Calculated properties

| crystal | space group | case | method | remark | a_iso(⁷³Ge) [MHz] | b(⁷³Ge) (hyperfine tensor with A∥ = a + 2b) [MHz] |
|---|---|---|---|---|---|---|
| zincblende SiGe | F4̄3m | Si vacancy defect, an ordered alloy, charge -1, spin 3/2, about Td symmetry, nucleus: Ge with 3 Si at 2.42 Å, with the most spin, mean of 4 alike | r2SCAN on HSE06 geometries | the isotropic part lacks core polarization | -70.5 | -5.05 |